First-principles data

With HSE06, we obtain for Ti on W's site beside an adatom of H in free-standing monolayer 2H-WS2 (remark: the same atoms are lower as another defect; such sites, shapes and spins missed their lab check) a d$_{NN}$(Ti–S), q = -1 of 2.39 angstrom, a Ti Bader charge, charge state -1 of 1.66 e, a d$_{NN}$(H–S), q = -1 of 1.35 angstrom, a vertical distance of H above the outermost atomic plane, charge -1 of 1.20 angstrom and a H Bader charge, charge state -1 of 0.05 e.